We ran r2SCAN on Zr3NbO (Pm-3m, #221) and found that its Fermi-level DOS projected onto Zr 4d orbitals (per eV per Zr atom) is 0.45, its Fermi-level DOS projected onto Nb 4d orbitals (per eV per Nb atom) is 0.88 and its Fermi-level DOS projected onto O 2p orbitals (per eV per O atom) is 0.028.